formula; functional; remark; bond dissociation energy (BDE) at 0 K [eV]
gas-phase bond fission of CrO(OH) yielding Cr(OH) + O; r²SCAN-D4//ωB97X-D3(BJ); not checked against measurements; 5.62
gas-phase dissociation Si(iPr)F3 → Si(iPr)F2 + F; CCSD(T)//ωB97X-D3(BJ); not checked against measurements; 7.08
gas-phase dissociation Zr(OiPr) → Zr + OiPr; CCSD(T)//ωB97X-D3(BJ); "not checked against measurements; an atom's spin-orbit lowering may be too small"; 5.06
the gas-phase dissociation FeCl2(CO)3 → FeCl2(CO)2 + CO; B2GP-PLYP-D3(BJ)//ωB97X-D3(BJ); "not checked against measurements; a ground state's spin is unsure"; 0.18